Simulation summary

Calculations on a surface Cu atom (bonded to 9 Cu, and to N of the adsorbate; 0.1 Å above the adsorbate-free surface's top heavy atom; one of 2 alike) beside intact adsorbed N2H4 on pristine copper (111) substrate (surface coverage 1.14 nm⁻²) with r2SCAN on r2SCAN+rVV10 geometries yield a ground-state partial charge on Cu from Bader analysis of 0.13 e and a Bader charge of Cu with the core hole (hole charge included) of 0.64 e.